Simulation summary

We ran r2SCAN meta-GGA on the (100) monoclinic Te4V5 surface (C2/m) (outermost layer Te, subsurface V) and found that its moment within spheres of topmost atoms (V) is 2.21 μB.